AgBiEu (space group P63/mmc) by PBEsol => magnetic moment per atom 2.32 Bohr magnetons per atom